Computed values

triclinic CaHf15O31 [P1] by r²SCAN => ρ 9.88 g/cm³, formation energy with respect to competing phases 75 meV per atom, atomization energy per atom 7.66 eV/atom
tetragonal Cu12Ga3Ge [P4/mmm] by r²SCAN => ρ 8.89 g/cm³, formation energy with respect to competing phases 20 meV per atom, atomization energy per atom 3.76 eV/atom, density of states at the Fermi level 0.29 per eV per atom
monoclinic Ca3Mo2O7 [Cc] by r²SCAN+U => ρ 4.62 g/cm³, formation energy with respect to competing phases 10 meV per atom
LaAl4 [I4/mmm] by r²SCAN+rVV10 => ρ 3.89 g/cm³, formation energy with respect to competing phases 9 meV per atom, atomization energy per atom 4.22 eV/atom, density of states at the Fermi level 0.50 per eV per atom; vs lab value: density 4.08 g/cm³ (tetragonal, X-ray density)
ZrTi3C2 [P-3m1] by r²SCAN => ρ 4.99 g/cm³, formation energy with respect to competing phases 78 meV per atom, atomization energy per atom 6.50 eV/atom, density of states at the Fermi level 0.55 per eV per atom
tetragonal Ba6As3O2 [I4/mmm] by r²SCAN+rVV10 => ρ 5.10 g/cm³, formation energy with respect to competing phases 59 meV per atom, atomization energy per atom 4.42 eV/atom, density of states at the Fermi level 0.60 per eV per atom
tetragonal AgZn2InTe4 [I-42m] by r²SCAN+rVV10 => ρ 5.85 g/cm³, formation energy with respect to competing phases 10 meV per atom, atomization energy per atom 2.82 eV/atom
orthorhombic ScGeTe4 [Cmc21] by rev-vdW-DF2 => ρ 5.94 g/cm³, formation energy with respect to competing phases 47 meV per atom, density of states at the Fermi level 0.35 per eV per atom
monoclinic Pd48BP15 [Cm] by PBEsol => ρ 10.24 g/cm³, formation energy with respect to competing phases -2 meV per atom, density of states at the Fermi level 0.35 per eV per atom
VFe3Si2 [P-3m1] by r²SCAN => ρ 7.07 g/cm³, formation energy with respect to competing phases 18 meV per atom, atomization energy per atom 4.99 eV/atom, density of states at the Fermi level 0.25 per eV per atom
orthorhombic Rb7O3F [Cmcm] by r²SCAN => ρ 3.73 g/cm³, formation energy with respect to competing phases 36 meV per atom, atomization energy per atom 2.68 eV/atom
Ca3Pd6Sb5 [Pmmn] by r²SCAN => ρ 7.57 g/cm³, formation energy with respect to competing phases -1 meV per atom, atomization energy per atom 3.93 eV/atom, density of states at the Fermi level 0.32 per eV per atom